Relaxed structures from a DFT study of Ga on As's site near the interface of HfO2 on GaAs(110)

They can include metastable forms and reference structures, such as a clean host or a free molecule. Learned potentials proposed many of the starting structures, and made any amorphous part.

A periodic cell (As47Ga49H4Hf39O78, charge +2, net moment 2 μB), relaxed in HSE06:
217
Lattice="11.3358 0 0 0 12.0234 0 -0.0142 0.5917 27.5038" pbc="T T T"
Ga 8.196 2.264 0.098
As 1.248 0.103 0.304
As 6.896 4.366 0.29
Ga 2.822 2.041 0.433
As 1.326 4.032 0.442
Ga 8.69 10.366 0.466
Ga 8.502 6.157 0.624
As 7.333 8.31 0.645
Ga 2.652 10.148 0.567
As 1.291 8.073 0.726
Ga 2.624 6.022 0.796
Ga 5.843 0.185 2.185
As 9.807 2.175 2.189
Ga 0.007 0.232 2.388
As 4.304 2.12 2.415
Ga 11.3 4.083 2.446
Ga 5.656 4.178 2.403
As 4.309 10.244 2.364
As 4.321 6.211 2.497
Ga 5.696 8.243 2.485
As 9.955 10.252 2.547
As 9.953 6.139 2.559
Ga 11.245 8.203 2.692
As 7.078 0.177 4.342
Ga 8.51 2.163 4.284
As 1.432 0.214 4.417
Ga 2.903 2.166 4.415
As 1.467 4.164 4.399
As 7.08 4.154 4.413
Ga 2.87 10.244 4.38
Ga 2.856 6.197 4.466
Ga 8.466 6.164 4.484
As 1.47 8.218 4.542
As 7.103 8.204 4.482
Ga 8.489 10.227 4.483
As 9.926 2.195 6.324
Ga 0.005 0.197 6.414
Ga 5.688 0.169 6.35
Ga 0.013 4.193 6.358
Ga 5.682 4.197 6.42
As 9.94 6.205 6.444
As 4.256 10.215 6.414
As 4.288 2.181 6.469
As 4.283 6.202 6.468
Ga 0.029 8.207 6.512
Ga 5.681 8.218 6.455
As 9.945 10.208 6.467
Ga 2.715 2.191 8.339
Ga 8.535 2.194 8.339
As 7.137 12.194 8.339
As 1.432 4.247 8.368
As 7.117 4.201 8.416
Ga 8.541 6.224 8.446
Ga 2.852 10.225 8.42
Ga 2.881 6.223 8.465
As 1.453 8.207 8.503
As 7.102 8.222 8.458
Ga 8.577 10.179 8.492
As 1.388 12.194 8.479
Ga 4.487 2.19 10.181
As 9.972 2.209 10.327
Ga 0.042 4.2 10.35
Ga 5.755 4.392 10.448
As 9.944 6.192 10.45
Ga 5.684 8.264 10.447
Ga 5.804 12.044 10.367
As 4.239 6.276 10.518
Ga 0.08 8.15 10.527
As 4.185 10.225 10.472
As 10.013 10.164 10.505
Ga 0.013 12.222 10.532
As 7.333 12.178 12.236
Ga 8.517 2.297 12.254
As 1.552 4.217 12.292
Ga 8.423 6.25 12.364
As 7.066 4.219 12.463
As 7.035 8.247 12.454
Ga 8.62 10.098 12.508
Ga 2.749 10.201 12.518
As 1.452 8.121 12.577
Ga 3.009 6.184 12.678
As 1.304 12.187 12.667
Ga 2.63 2.159 12.989
Ga 5.697 12.004 13.931
As 10.031 2.375 14.191
Ga 0.011 4.533 14.152
As 9.684 6.26 14.415
Ga 11.195 8.208 14.45
As 4.149 10.208 14.433
As 4.448 2.076 14.479
Ga 5.72 4.233 14.544
Ga 5.675 8.25 14.519
As 9.77 10.182 14.695
Ga 11.051 12.237 14.69
As 4.306 6.212 14.762
H 8.996 2.511 15.284
O 1.203 5.1 15.395
O 6.455 11.68 15.616
H 6.647 8.479 15.719
O 7.018 4.139 15.954
O 0.403 8.038 16.324
O 0.062 0.744 16.52
Hf 4.377 11.924 16.652
Hf 8.326 5.642 16.766
Hf 1.559 6.261 16.852
O 8.66 7.881 17.221
O 9.036 3.829 17.325
O 3.068 1.226 17.41
O 6.521 6.303 17.442
Hf 10.236 9.062 17.368
Hf 7.243 11.633 17.406
O 5.848 1.207 17.469
O 2.742 10.777 17.503
Hf 6.916 2.882 17.635
O 3.223 7.489 17.642
O 8.518 1.327 17.679
Hf 10.376 2.357 17.691
O 2.881 4.925 17.715
O 5.079 3.794 17.848
O 5.367 10.525 17.791
O 8.98 10.665 17.813
O 0.193 5.537 18.023
Hf 4.631 5.943 18.04
Hf 1.293 12.214 18.066
O 1.074 2.468 18.211
Hf 3.199 3.026 18.397
Hf 3.694 9.297 18.503
O 0.055 10.428 18.689
O 8.706 5.961 18.761
Hf 7.407 7.575 18.952
O 10.81 0.94 19.14
O 10.634 7.94 19.067
O 5.267 7.759 19.238
O 7.259 11.791 19.491
Hf 9.332 11.694 19.622
O 7.148 3.22 19.667
O 10.413 3.462 19.679
Hf 10.543 5.929 19.654
O 2.15 9.08 19.877
O 7.684 9.285 19.878
O 1.945 0.696 19.976
O 4.334 2.151 20.039
O 4.915 5.233 19.99
O 2.238 3.759 20.056
O 4.207 10.359 20.231
Hf 0.163 9.156 20.396
Hf 0.72 2.413 20.457
Hf 6.276 10.481 20.663
O 7.237 6.827 20.84
Hf 8.767 3.395 20.945
O 8.94 1.251 20.982
Hf 5.521 3.452 20.982
O 0.665 6.378 21.043
O 10.129 10.598 21.1
O 9.398 5.285 21.231
Hf 3.493 0.592 21.253
Hf 5.25 6.795 21.282
O 3.284 7.066 21.457
Hf 2.259 5.161 21.575
O 5.426 12.113 21.612
O 10.053 8.047 21.692
Hf 3.122 9.163 21.761
O 5.287 8.822 21.89
O 0.162 1.283 22.097
O 0.894 3.689 22.126
O 7.211 4.331 22.121
O 4.106 4.282 22.249
O 1.14 8.913 22.242
O 7.523 10.844 22.347
O 2.892 1.87 22.592
Hf 8.168 6.257 22.593
O 3.055 11.065 22.571
O 5.923 2.317 22.721
Hf 9.192 9.573 22.755
Hf 9.664 0.9 22.883
O 9.306 2.988 22.864
Hf 0.191 7.244 23.073
O 5.872 6.506 23.194
O 7.742 8.262 23.345
O 1.768 5.893 23.388
Hf 6.253 12.271 23.412
O 9.98 6.052 23.625
Hf 0.951 2.405 23.759
O 10.021 11.142 23.809
Hf 5.806 8.651 23.924
Hf 4.219 3.039 23.972
Hf 7.587 3.18 24.021
O 3.529 8.837 23.951
O 7.903 1.136 24.053
O 10.251 8.595 24.191
O 5.533 10.605 24.309
O 4.587 0.952 24.492
O 7.804 5.315 24.488
O 10.714 1.443 24.621
Hf 3.415 11.378 24.564
O 1.714 12.431 24.677
O 3.998 5.04 24.789
O 2.422 3.213 24.851
O 0.18 4.226 24.909
O 5.912 3.536 25.025
Hf 5.806 5.682 25.201
O 0.878 7.275 25.176
Hf 2.025 5.248 25.291
O 0.952 9.865 25.348
Hf 9.81 5.085 25.381
Hf 11.299 11.662 25.401
O 5.683 7.621 25.568
Hf 2.546 8.535 25.672
O 8.808 3.372 25.797
Hf 10.73 8.568 26.092
O 3.409 10.31 26.318
O 3.103 6.765 26.428
O 9.735 6.776 26.577
O 10.006 10.425 26.607
H 3.897 2.611 26.81
H 6.418 8.842 26.954
As 7.029 0.697 27.499

A periodic cell (As47Ga49H4Hf39O78, charge +1, net moment 1 μB), relaxed in HSE06:
217
Lattice="11.3358 0 0 0 12.0234 0 -0.0142 0.5917 27.5038" pbc="T T T"
Ga 8.208 2.267 0.105
As 1.25 0.104 0.302
As 6.901 4.368 0.288
Ga 2.828 2.043 0.434
As 1.326 4.034 0.437
Ga 8.695 10.369 0.47
Ga 8.507 6.159 0.627
As 7.337 8.313 0.648
Ga 2.659 10.151 0.569
As 1.294 8.075 0.72
Ga 2.628 6.022 0.795
Ga 5.849 0.186 2.193
As 9.812 2.177 2.194
Ga 0.014 0.231 2.396
As 4.305 2.118 2.415
Ga 5.661 4.175 2.41
As 4.312 10.245 2.367
Ga 11.306 4.084 2.455
As 4.322 6.208 2.498
Ga 5.697 8.241 2.494
As 9.958 10.252 2.549
As 9.955 6.139 2.561
Ga 11.251 8.203 2.696
As 7.077 0.175 4.35
Ga 8.513 2.161 4.298
As 1.434 0.216 4.423
Ga 2.915 2.164 4.432
As 1.469 4.158 4.407
As 7.077 4.151 4.422
Ga 2.874 10.245 4.392
Ga 2.861 6.192 4.479
Ga 8.467 6.159 4.493
As 1.477 8.215 4.542
As 7.101 8.2 4.489
Ga 8.489 10.223 4.49
As 9.918 2.191 6.341
Ga -0.001 0.19 6.423
Ga 5.699 0.169 6.376
Ga 0.013 4.186 6.374
As 9.942 6.2 6.448
As 4.255 10.215 6.424
As 4.292 2.178 6.48
Ga 5.698 4.192 6.454
As 4.282 6.193 6.481
Ga 0.025 8.202 6.507
Ga 5.677 8.213 6.472
As 9.942 10.199 6.469
Ga 2.735 2.162 8.374
Ga 8.495 2.196 8.351
As 1.441 4.224 8.378
Ga 8.532 6.21 8.445
Ga 2.839 10.206 8.432
As 7.116 12.181 8.377
As 7.103 4.217 8.46
Ga 2.878 6.214 8.489
As 1.441 8.191 8.497
As 7.106 8.219 8.466
Ga 8.561 10.191 8.489
As 1.381 12.181 8.478
Ga 4.487 2.212 10.226
As 9.952 2.207 10.335
Ga 0.032 4.194 10.348
Ga 5.648 12.101 10.354
Ga 5.615 4.317 10.454
As 9.94 6.19 10.452
As 4.256 6.3 10.522
Ga 0.07 8.148 10.523
Ga 5.675 8.262 10.451
As 4.18 10.18 10.47
As 10.004 10.16 10.506
Ga -0.003 12.222 10.525
Ga 8.47 2.293 12.25
As 7.29 12.172 12.187
As 1.553 4.214 12.291
As 7.047 4.24 12.431
Ga 8.413 6.244 12.366
As 7.035 8.247 12.459
Ga 8.593 10.12 12.5
Ga 2.749 10.192 12.501
As 1.444 8.118 12.578
Ga 3.012 6.191 12.66
As 1.307 12.183 12.657
Ga 2.631 2.155 12.99
Ga 5.696 12.007 13.915
Ga 0.008 4.52 14.147
As 10.016 2.365 14.18
As 9.688 6.257 14.414
Ga 11.19 8.207 14.441
As 4.14 10.213 14.431
As 4.446 2.076 14.491
Ga 5.734 4.234 14.516
Ga 5.668 8.254 14.517
As 9.769 10.184 14.693
Ga 11.058 12.235 14.67
As 4.302 6.208 14.765
H 9 2.488 15.293
O 1.188 5.065 15.414
O 6.459 11.685 15.608
H 6.623 8.486 15.733
O 7.022 4.143 15.956
O 0.411 8.035 16.324
O 0.069 0.75 16.515
Hf 4.38 11.932 16.633
Hf 8.331 5.637 16.752
Hf 1.567 6.26 16.835
O 8.664 7.889 17.217
O 9.046 3.829 17.32
O 3.075 1.229 17.413
O 6.53 6.307 17.441
Hf 10.241 9.068 17.351
Hf 7.242 11.631 17.394
O 5.856 1.21 17.464
O 2.744 10.781 17.497
Hf 6.922 2.884 17.628
O 3.232 7.496 17.639
O 8.527 1.326 17.682
Hf 10.384 2.353 17.672
O 2.89 4.928 17.713
O 5.37 10.529 17.783
O 8.981 10.666 17.813
O 5.088 3.796 17.851
O 0.217 5.548 18.034
Hf 4.637 5.95 18.026
Hf 1.299 12.219 18.058
O 1.08 2.473 18.208
Hf 3.206 3.032 18.39
Hf 3.7 9.305 18.491
O 0.061 10.435 18.681
O 8.716 5.963 18.751
Hf 7.418 7.577 18.94
O 10.816 0.947 19.134
O 10.636 7.949 19.063
O 5.275 7.763 19.234
O 7.261 11.795 19.486
Hf 10.55 5.938 19.648
Hf 9.335 11.703 19.609
O 7.154 3.226 19.663
O 10.419 3.469 19.676
O 2.155 9.087 19.871
O 7.685 9.285 19.877
O 1.948 0.698 19.973
O 4.34 2.154 20.038
O 4.917 5.237 19.986
O 2.247 3.761 20.053
O 4.212 10.363 20.224
Hf 0.724 2.418 20.446
Hf 0.166 9.166 20.385
Hf 6.281 10.485 20.655
O 7.245 6.828 20.832
Hf 8.774 3.4 20.937
O 8.943 1.256 20.976
Hf 5.527 3.458 20.976
O 0.67 6.381 21.044
O 10.129 10.606 21.091
Hf 3.497 0.596 21.247
O 9.403 5.291 21.228
Hf 5.258 6.803 21.269
O 3.289 7.07 21.453
Hf 2.266 5.165 21.57
O 5.428 12.114 21.61
O 10.058 8.053 21.686
Hf 3.125 9.167 21.753
O 5.29 8.828 21.885
O 0.167 1.287 22.088
O 0.9 3.693 22.12
O 7.217 4.334 22.118
O 4.11 4.281 22.247
O 1.143 8.918 22.235
O 7.527 10.849 22.342
O 2.896 1.871 22.589
Hf 8.173 6.261 22.587
O 3.058 11.068 22.565
O 5.928 2.319 22.716
Hf 9.197 9.578 22.748
Hf 9.67 0.902 22.874
O 9.313 2.991 22.857
Hf 0.197 7.248 23.067
O 5.876 6.509 23.185
O 7.745 8.267 23.339
O 1.776 5.897 23.385
Hf 6.258 12.274 23.407
O 9.985 6.058 23.622
Hf 0.956 2.409 23.751
O 10.027 11.146 23.802
Hf 5.807 8.652 23.918
O 3.532 8.842 23.948
O 7.91 1.138 24.046
Hf 4.225 3.04 23.968
Hf 7.596 3.182 24.017
O 10.256 8.6 24.184
O 5.539 10.606 24.304
O 4.592 0.953 24.487
O 7.81 5.319 24.483
O 10.72 1.445 24.613
Hf 3.419 11.378 24.559
O 1.72 12.434 24.671
O 2.426 3.217 24.841
O 4.005 5.041 24.789
O 0.184 4.23 24.902
O 5.919 3.537 25.018
Hf 5.814 5.683 25.199
O 0.881 7.279 25.17
Hf 2.03 5.251 25.289
O 0.956 9.87 25.34
Hf 9.816 5.089 25.379
Hf 11.305 11.666 25.399
O 5.69 7.622 25.562
Hf 2.547 8.538 25.673
O 8.814 3.376 25.791
Hf 10.733 8.572 26.087
O 3.414 10.314 26.314
O 3.107 6.768 26.422
O 9.738 6.781 26.571
O 10.009 10.429 26.6
H 3.893 2.613 26.8
H 6.424 8.849 26.956
As 7.035 0.701 27.501

A periodic cell (As47Ga49H4Hf39O78), relaxed in HSE06:
217
Lattice="11.3358 0 0 0 12.0234 0 -0.0142 0.5917 27.5038" pbc="T T T"
As 7.041 0.116 -0.002
Ga 8.21 2.268 0.117
As 1.233 0.106 0.298
As 6.895 4.369 0.286
Ga 2.815 2.048 0.429
As 1.3 4.038 0.423
Ga 8.685 10.374 0.472
Ga 8.494 6.167 0.626
As 7.321 8.32 0.647
Ga 2.648 10.157 0.571
As 1.282 8.079 0.716
Ga 2.611 6.021 0.795
Ga 5.834 0.193 2.2
As 9.8 2.179 2.196
Ga 0.003 0.231 2.4
As 4.281 2.12 2.409
Ga 5.644 4.172 2.412
As 4.294 10.251 2.369
Ga 11.293 4.09 2.459
As 4.302 6.205 2.497
Ga 5.671 8.243 2.493
As 9.942 10.254 2.549
As 9.935 6.144 2.561
Ga 11.237 8.205 2.701
Ga 8.491 2.162 4.304
As 1.417 0.22 4.42
As 7.051 0.179 4.36
As 1.45 4.155 4.403
As 7.053 4.15 4.425
Ga 2.858 10.251 4.404
Ga 2.914 2.165 4.45
Ga 2.845 6.186 4.489
Ga 8.436 6.165 4.495
As 1.466 8.214 4.543
As 7.069 8.202 4.485
Ga 8.462 10.222 4.492
As 9.9 2.19 6.333
Ga 5.669 0.196 6.399
Ga 11.309 0.182 6.423
Ga 11.316 4.2 6.369
As 9.912 6.207 6.439
As 4.243 10.221 6.433
As 4.229 2.176 6.506
Ga 5.666 4.162 6.466
As 4.269 6.183 6.487
Ga 0.011 8.201 6.513
Ga 5.653 8.211 6.481
As 9.921 10.19 6.458
Ga 8.477 2.192 8.347
As 1.405 4.216 8.338
Ga 8.508 6.198 8.445
Ga 2.822 10.232 8.446
As 1.355 12.195 8.442
As 7.101 12.179 8.394
Ga 2.741 2.177 8.523
As 7.084 4.208 8.47
Ga 2.857 6.189 8.5
As 1.449 8.191 8.494
As 7.093 8.214 8.47
Ga 8.539 10.196 8.483
Ga 4.417 2.199 10.232
As 9.947 2.205 10.332
Ga 0.027 4.196 10.321
Ga 5.66 12.188 10.413
Ga 5.617 4.233 10.498
As 9.932 6.189 10.451
As 4.279 6.261 10.515
Ga 0.066 8.146 10.51
Ga 5.649 8.259 10.451
As 4.207 10.212 10.463
As 9.995 10.15 10.502
Ga 11.326 12.213 10.49
As 7.33 12.158 12.216
Ga 8.481 2.29 12.261
As 1.555 4.21 12.277
Ga 8.421 6.251 12.376
As 7.076 4.247 12.45
As 7.031 8.245 12.461
Ga 8.602 10.108 12.509
Ga 2.766 10.192 12.471
Ga 3.022 6.185 12.636
As 1.456 8.116 12.565
As 1.316 12.181 12.63
Ga 2.643 2.152 12.974
Ga 5.705 12.012 13.91
Ga 0.022 4.516 14.139
As 10.04 2.361 14.189
As 9.71 6.261 14.42
Ga 11.219 8.206 14.438
As 4.138 10.22 14.424
As 4.447 2.072 14.503
Ga 5.743 4.231 14.509
Ga 5.665 8.257 14.516
As 9.8 10.178 14.701
Ga 11.089 12.23 14.651
As 4.301 6.203 14.764
H 9.024 2.467 15.305
O 1.194 5.047 15.424
O 6.46 11.679 15.614
H 6.607 8.49 15.745
O 7.032 4.144 15.964
O 0.435 8.03 16.333
O 0.086 0.742 16.515
Hf 4.39 11.932 16.622
Hf 8.344 5.63 16.744
Hf 1.583 6.256 16.826
O 8.676 7.894 17.218
O 9.062 3.827 17.319
Hf 10.254 9.069 17.338
O 3.09 1.225 17.421
O 6.545 6.309 17.441
Hf 7.248 11.627 17.393
O 5.871 1.21 17.465
O 2.752 10.778 17.494
Hf 6.934 2.883 17.627
O 3.247 7.496 17.642
O 8.542 1.321 17.685
Hf 10.398 2.346 17.654
O 2.904 4.928 17.716
O 5.379 10.529 17.787
O 8.987 10.662 17.816
O 5.102 3.794 17.857
O 0.241 5.551 18.041
Hf 4.65 5.952 18.018
Hf 1.312 12.218 18.054
O 1.093 2.475 18.206
Hf 3.22 3.032 18.389
Hf 3.711 9.306 18.487
O 8.73 5.962 18.746
O 0.068 10.437 18.68
Hf 7.433 7.576 18.934
O 10.829 0.95 19.13
O 10.645 7.949 19.062
O 5.288 7.764 19.233
O 7.271 11.795 19.488
Hf 10.562 5.939 19.644
Hf 9.346 11.707 19.601
O 7.165 3.227 19.664
O 10.43 3.472 19.676
O 2.162 9.088 19.869
O 7.69 9.282 19.882
O 1.956 0.697 19.974
O 4.351 2.153 20.041
O 4.926 5.239 19.987
O 2.259 3.761 20.053
O 4.218 10.363 20.223
Hf 0.732 2.421 20.439
Hf 0.172 9.167 20.38
Hf 6.289 10.486 20.652
O 7.256 6.825 20.829
Hf 8.786 3.402 20.933
O 8.951 1.259 20.971
Hf 5.537 3.461 20.976
O 0.678 6.381 21.045
O 10.135 10.608 21.087
Hf 3.503 0.597 21.246
O 9.412 5.293 21.228
Hf 5.268 6.808 21.261
O 3.298 7.071 21.451
Hf 2.275 5.167 21.569
O 5.434 12.112 21.612
O 10.064 8.054 21.684
Hf 3.13 9.167 21.75
O 5.294 8.83 21.884
O 0.172 1.289 22.083
O 0.906 3.696 22.115
O 7.227 4.333 22.119
O 4.116 4.279 22.248
O 1.149 8.918 22.232
O 7.533 10.851 22.342
O 2.9 1.871 22.587
Hf 8.179 6.26 22.586
O 3.062 11.068 22.562
O 5.934 2.318 22.714
Hf 9.201 9.578 22.744
Hf 9.676 0.9 22.868
O 9.321 2.99 22.854
Hf 0.201 7.249 23.066
O 5.883 6.51 23.18
O 7.749 8.268 23.337
O 1.784 5.899 23.383
Hf 6.263 12.274 23.408
O 9.989 6.059 23.623
Hf 0.957 2.413 23.745
O 10.03 11.147 23.797
Hf 5.81 8.65 23.917
O 7.917 1.138 24.042
Hf 4.23 3.039 23.968
Hf 7.607 3.182 24.019
O 3.534 8.846 23.95
O 10.26 8.603 24.18
O 5.544 10.605 24.304
O 4.594 0.951 24.484
O 7.816 5.32 24.482
O 10.723 1.446 24.607
Hf 3.42 11.376 24.558
O 1.723 12.434 24.667
O 2.428 3.221 24.832
O 4.011 5.039 24.794
O 0.186 4.229 24.89
O 5.926 3.535 25.014
Hf 5.821 5.679 25.202
O 0.88 7.28 25.166
Hf 2.033 5.252 25.289
O 0.954 9.873 25.335
Hf 9.822 5.091 25.383
Hf 11.307 11.669 25.401
O 5.691 7.618 25.559
Hf 2.543 8.541 25.676
O 8.82 3.378 25.789
Hf 10.728 8.576 26.087
O 3.411 10.317 26.312
O 3.104 6.77 26.42
O 9.731 6.79 26.566
O 10.003 10.431 26.593
H 3.87 2.617 26.783
H 6.412 8.869 26.953

A periodic cell (As47Ga49H4Hf39O78), relaxed in HSE06:
217
Lattice="11.3358 0 0 0 12.0234 0 -0.0142 0.5917 27.5038" pbc="T T T"
As 7.034 0.124 0.003
Ga 8.199 2.279 0.116
As 1.224 0.112 0.299
As 6.885 4.38 0.284
Ga 2.807 2.053 0.412
As 1.293 4.046 0.421
Ga 8.678 10.38 0.472
Ga 8.482 6.178 0.619
As 7.308 8.331 0.644
Ga 2.639 10.162 0.57
As 1.274 8.085 0.721
Ga 2.605 6.028 0.794
Ga 5.824 0.209 2.201
As 9.79 2.196 2.196
Ga 11.327 0.247 2.398
As 4.273 2.139 2.384
Ga 5.634 4.194 2.406
As 4.284 10.268 2.37
Ga 11.277 4.112 2.451
As 4.289 6.226 2.503
Ga 5.664 8.261 2.493
As 9.924 6.166 2.555
As 9.931 10.27 2.554
Ga 11.229 8.224 2.702
Ga 8.484 2.187 4.304
As 1.401 0.246 4.419
As 7.045 0.202 4.362
Ga 2.891 2.197 4.404
As 1.431 4.186 4.393
As 7.049 4.178 4.416
Ga 2.845 10.278 4.402
Ga 2.825 6.219 4.491
Ga 8.434 6.189 4.491
As 7.063 8.225 4.487
Ga 8.452 10.247 4.498
As 1.441 8.252 4.559
As 9.889 2.219 6.338
Ga 5.64 0.232 6.384
Ga 11.305 0.215 6.434
As 4.222 2.216 6.428
Ga 11.318 4.226 6.374
As 9.91 6.239 6.438
As 4.232 10.247 6.431
Ga 5.662 4.198 6.452
As 4.257 6.217 6.484
Ga 5.646 8.24 6.479
Ga 11.315 8.248 6.533
As 9.873 10.251 6.496
As 1.424 4.221 8.33
As 1.36 0.212 8.445
As 7.009 0.269 8.434
Ga 2.821 2.184 8.447
Ga 8.486 2.251 8.367
As 7.089 4.259 8.45
Ga 8.521 6.237 8.448
Ga 2.792 10.255 8.43
Ga 2.846 6.211 8.496
As 1.423 8.216 8.507
As 7.085 8.255 8.474
Ga 8.486 10.261 8.535
As 9.973 2.231 10.332
Ga 0.087 4.21 10.344
Ga 4.167 2.316 10.413
Ga 5.623 4.214 10.446
As 9.94 6.193 10.454
As 4.278 6.267 10.503
Ga 0.043 8.165 10.531
Ga 5.66 8.264 10.46
As 4.141 10.203 10.48
As 9.976 10.199 10.52
Ga 5.609 12.122 10.481
Ga 0.026 12.236 10.526
As 1.658 4.087 12.242
As 7.296 12.213 12.228
Ga 8.499 2.329 12.251
As 7.049 4.249 12.44
Ga 8.424 6.237 12.383
As 7.029 8.243 12.471
Ga 8.578 10.117 12.526
Ga 2.714 10.17 12.524
Ga 3.012 6.123 12.621
As 1.45 8.075 12.568
Ga 3.026 1.951 12.665
As 1.345 12.192 12.657
Ga 5.714 12.087 13.974
Ga 0.102 4.441 14.095
As 10.061 2.327 14.174
As 9.749 6.188 14.398
Ga 11.201 8.163 14.43
As 4.17 10.234 14.414
Ga 5.733 4.177 14.528
Ga 5.651 8.242 14.525
As 4.403 2.058 14.643
As 4.301 6.179 14.749
As 9.806 10.162 14.691
Ga 11.122 12.205 14.65
H 9.06 2.474 15.302
O 1.207 5.032 15.408
O 6.501 11.638 15.628
H 6.611 8.459 15.743
O 7.042 4.127 15.97
O 0.43 8.015 16.323
O 0.092 0.722 16.523
Hf 4.39 11.92 16.643
Hf 8.354 5.608 16.737
Hf 1.594 6.242 16.81
O 8.682 7.87 17.206
O 9.075 3.808 17.316
Hf 10.255 9.05 17.337
O 6.55 6.291 17.439
Hf 7.25 11.6 17.411
O 3.096 1.189 17.479
O 5.883 1.183 17.485
O 2.751 10.753 17.494
Hf 6.94 2.862 17.631
O 3.251 7.48 17.635
O 8.552 1.302 17.701
Hf 10.405 2.326 17.653
O 2.911 4.912 17.706
O 5.386 10.508 17.806
O 8.995 10.642 17.828
O 5.11 3.776 17.866
O 0.252 5.544 18.032
Hf 4.655 5.935 18.015
Hf 1.314 12.195 18.069
O 1.097 2.462 18.209
Hf 3.221 3.021 18.392
Hf 3.711 9.287 18.489
O 8.736 5.941 18.742
O 0.077 10.42 18.684
Hf 7.437 7.556 18.928
O 10.835 0.941 19.139
O 10.638 7.933 19.062
O 5.288 7.744 19.232
O 7.281 11.785 19.508
Hf 10.568 5.917 19.636
Hf 9.351 11.7 19.606
O 7.169 3.215 19.668
O 10.435 3.467 19.678
O 2.162 9.066 19.872
O 7.676 9.264 19.875
O 1.947 0.679 19.992
O 4.923 5.227 19.988
O 4.348 2.144 20.05
O 2.26 3.755 20.053
O 4.212 10.351 20.228
Hf 0.734 2.411 20.442
Hf 0.171 9.149 20.379
Hf 6.285 10.474 20.651
O 7.257 6.81 20.826
Hf 8.789 3.396 20.935
O 8.956 1.254 20.978
Hf 5.538 3.452 20.974
O 0.678 6.376 21.042
O 10.135 10.594 21.088
O 9.416 5.286 21.228
Hf 3.501 0.59 21.253
Hf 5.269 6.799 21.258
O 3.3 7.062 21.456
Hf 2.275 5.161 21.568
O 5.431 12.102 21.614
O 10.059 8.044 21.689
Hf 3.129 9.159 21.752
O 5.294 8.821 21.885
O 0.17 1.286 22.091
O 0.907 3.691 22.116
O 7.228 4.326 22.119
O 4.116 4.271 22.25
O 1.147 8.911 22.235
O 7.529 10.839 22.346
O 2.898 1.864 22.594
Hf 8.181 6.255 22.583
O 3.06 11.059 22.569
O 5.934 2.312 22.716
Hf 9.201 9.574 22.744
Hf 9.675 0.899 22.874
O 9.321 2.988 22.86
Hf 0.198 7.244 23.066
O 5.883 6.504 23.179
O 7.749 8.26 23.337
O 1.78 5.895 23.383
Hf 6.263 12.266 23.408
O 9.989 6.054 23.625
Hf 0.954 2.411 23.748
O 10.029 11.143 23.8
Hf 5.812 8.646 23.915
O 7.914 1.133 24.046
Hf 4.227 3.036 23.968
Hf 7.601 3.178 24.016
O 3.533 8.837 23.953
O 10.258 8.599 24.182
O 5.542 10.6 24.308
O 4.596 0.948 24.487
O 7.816 5.315 24.481
O 10.721 1.444 24.614
Hf 3.419 11.376 24.56
O 1.721 12.431 24.674
O 2.425 3.222 24.831
O 4.008 5.04 24.794
O 0.183 4.226 24.894
O 5.923 3.534 25.015
Hf 5.819 5.678 25.195
O 0.878 7.278 25.169
Hf 2.03 5.252 25.288
O 0.95 9.87 25.34
Hf 9.819 5.088 25.385
Hf 11.303 11.668 25.403
O 5.695 7.616 25.558
Hf 2.54 8.54 25.674
O 8.814 3.377 25.796
Hf 10.724 8.575 26.088
O 3.405 10.316 26.316
O 3.101 6.772 26.424
O 9.724 6.791 26.566
O 9.997 10.43 26.598
H 3.857 2.614 26.763
H 6.396 8.884 26.952
